First-principles data

crystal & space group & theory & result \\
\hline
Br$_{6}$CaLaRb & P$\bar{3}$1c, #163 & r2SCAN+rVV10 & cell volume per atom 38.9 Å3/atom \\
CeCs$_{3}$F$_{6}$ & Fm$\bar{3}$m, #225 & GW (G0W0@r2SCAN) & theoretical E$_{g}$ 2.67 eV \\
C12H12FNO3 & P-1 & r2SCAN+rVV10 & stiffness matrix element C$_{44}$ 13.4 GPa; stiffness matrix element C$_{55}$ 10.3 GPa; stiffness matrix element C$_{66}$ 5.5 GPa; stiffness matrix element C$_{14}$ 4.0 GPa; stiffness matrix element C$_{15}$ -2.2 GPa; stiffness matrix element C$_{16}$ -2.0 GPa \\
AgAu$_{5}$Si & P4/mmm, #123 & r2SCAN & unscreened plasma energy of the conduction electrons 7.45 eV; lowest principal unscreened plasma frequency 7.03 eV; −ε′/ε″ (633 nm) 1.6; total solar absorptance of an opaque surface 23 %; luminous transmittance of a 10 nm thick film 40 %; spectral extent of optical hyperbolicity 0.00 eV \\
ReF$_{7}$ (rhenium heptafluoride) & P$\bar{1}$, #2 & HSE06 & theoretical direct band gap 4.38 eV; theoretical E$_{g}$^SOC 4.30 eV; theoretical direct band gap with SOC 4.32 eV \\
YBi2FeO6 & R3 & r2SCAN+U & electric field gradient V$_{zz}$ at Y 6.44 ×10²¹ V/m²; asymmetry parameter of the electric field gradient at Y 0.00; electric field gradient V$_{zz}$ at Fe 2.74 ×10²¹ V/m²; asymmetry parameter of the electric field gradient at Fe 0.00 \\
AgNSc$_{3}$ & I4/mcm, #140 & r2SCAN & mean imaginary part of the interband dielectric function from 800 to 2500 nm 14 \\
CrF$_{8}$NaSr$_{2}$ & P2$_{1}$/c, #14 & r2SCAN+U & site-projected magnetic moment of Cr 2.39 μ_B \\
GaLaSnY & Amm2, #38 & r2SCAN & largest on-site spin moment (sphere-integrated) 0.16 μ_B \\
B$_{2}$FeO$_{4}$ & P$\bar{1}$, #2 & r2SCAN+U & band gap pressure coefficient -11.3 meV/GPa; theoretical volumetric deformation potential of the energy gap 1.89 eV; theoretical rate of change of the minimum vertical gap with the natural logarithm of volume 2.42 eV; logarithmic derivative of the magnetic moment with respect to volume 0.05; K 167 GPa \\
K$_{4}$S$_{8}$ThY$_{3}$ & R$\bar{3}$m, #166 & r2SCAN+rVV10 & unscreened plasma energy of the conduction electrons 2.01 eV; lowest principal unscreened plasma frequency 1.72 eV; ħω of the lowest plasmon 0.90 eV; onset of interband transitions 1.37 eV; transparency window width above the plasmon energy 0.47 eV; total solar absorptance of an opaque surface 83 % \\
CuMgSrZn$_{2}$ & Imm2, #44 & r2SCAN & modulus of rigidity 21.0 GPa; Young's modulus (Y) 55.2 GPa; Poisson's ratio ν 0.31; mass density 4.86 g/cm3; K 49.5 GPa; universal anisotropic index 0.60 \\